First-principles data

* ordered GaTe0.5Se0.5 in R3m, pressurized to 4 GPa: PBE+D3(BJ) lowest ω_opt(Γ) (< 0 if imaginary) 50.17 1/cm
* cubic LaTiO3 in Pm-3m: r2SCAN DOS within ~0.2 eV of E_F 0.408 states/eV per atom
* zirconium(IV) iodide in P2/c: r²SCAN+rVV10 calculated electronic band gap 2.0 eV
* ordered AlP0.5As0.25Sb0.25 in P-42m: LDA hole eff. mass (directional harmonic avg.) 0.261 m₀, G_H 42.38 GPa, modulus of elasticity (Hill average) 107.0 GPa, c11 114.2 GPa, c12 55.63 GPa
* IrNiSi4 in P4/mmm: LAK calculated electronic band gap 0.0 eV
* CoPtPdNi in Pmmm: EAM (force field) (remark: without LO-TO splitting) maximum zone-center phonon frequency (no LO-TO splitting) 258 1/cm
* clinocervantite (antimony dioxide), +1.6% [001] uniaxial strain, lateral dimensions fixed: PBEsol+D3(BJ) ΔE vs. the undeformed cell 2.115 meV atom⁻¹, uniaxial stress σ (positive in tension) 3.328 GPa
* K8SeS3 in Pm-3m: PBE lowest ω_opt(Γ) (< 0 if imaginary) 64.64 1/cm